Calculated properties

r²SCAN+rVV10 predicts that CdKBSe3 (#9) has a theoretical band gap of 2.42 eV.

r²SCAN+U gives Sr2MnO4 (I4/mmm) a formation energy of -2.74 eV/atom.

r²SCAN+rVV10 predicts that Ag3MgY4 (#229) has a density of 6.01 g/cm³, an energy above competing phases of 28 meV/atom, a cohesive energy of 3.83 eV/atom and a states at Fermi level of 0.72 per eV per atom.

Boltzmann equation in PET-OMat, on a structure that the potential relaxed and DFT didn't predicts that Gd4Ba3O9 (#146) (temperature: 300) has a mean lattice thermal conductivity at 300 K by the Boltzmann equation in a learned potential of 1.68 W/(m K), a mean lattice thermal conductivity with one isotope of each element at 300 K by the Boltzmann equation in a learned potential of 1.68 W/(m K), a mean width of the phonons, as a share of their frequency, at 300 K by the Boltzmann equation in a learned potential of 4.99 %, a share of the lattice thermal conductivity that is tunnelling between modes at 300 K by the Boltzmann equation in a learned potential of 28.58 %, a share of the heat-carrying phonons' scattering that is by four-phonon collisions at 300 K by the Boltzmann equation in a learned potential of 10.3 % and a free path beyond which half of the heat is carried at 300 K by the Boltzmann equation in a learned potential of 12.1 nm.

r²SCAN predicts that Ga3In3Tl2Te14 (#82) has a volume of 34.4 Å³/atom.

r²SCAN+rVV10 gives the (10-12) facet of NF3 (#173) a surface energy of 0.09 J/m2.

Boltzmann equation in r²SCAN predicts that CoZn3S4 (#121) (temperature: 300) has a mean width of the phonons, as a share of their frequency, at 300 K by the Boltzmann equation in r2SCAN of 1.63 % and a share of the lattice thermal conductivity that is tunnelling between modes at 300 K by the Boltzmann equation in r2SCAN of 0.51 %.

r²SCAN+U gives MgMnO2 (R-3m) a density of 4.55 g/cm³ and an energy above competing phases of 18 meV/atom.

r²SCAN with the gap of HSE06, with independent particles predicts that TiHfPb2O6 (#14) has a film's extinction coefficient k at 532 nm of 0.00 and a film's refractive index n at 532 nm of 2.53.

r²SCAN+U predicts that Ni2AsO4F (#9) has a density of 4.99 g/cm³ and an energy above competing phases of 16 meV/atom.

a model fitted to full electron-phonon transport (PBEsol, on bands fitted to HSE06's, with spin-orbit coupling) gives Al2InSb3 (#44) (carriers: electrons) a peak power factor with electrons of 66 μW/(cm K²).

r²SCAN predicts that Ta2NaKSi4O14 (#7) has a density of 4.17 g/cm³, an energy above competing phases of 15 meV/atom and a cohesive energy of 6.45 eV/atom.